Simulation summary

Al₂NiSc (Cmcm) was studied in r²SCAN, where its phonon cut-off frequency ν_max equals 390 1/cm, its phonon band center equals 237 1/cm, its Debye temperature from the mean lattice vibrational frequency equals 454 K, its maximum phonon gap equals 35 1/cm, its vibrational zero-point energy equals 44.1 meV per atom and its specific heat at constant volume at 298 K equals 0.563 J/g·K.

CaLa2Se4 (I-42d) was studied in r²SCAN+rVV10, where its phonon cut-off frequency ν_max equals 230 1/cm, its highest Γ-point LO phonon wavenumber equals 230 1/cm, its phonon band center equals 127 1/cm, its Debye temperature from the mean lattice vibrational frequency equals 244 K, its maximum phonon gap equals 0 1/cm and its vibrational zero-point energy equals 23.7 meV per atom.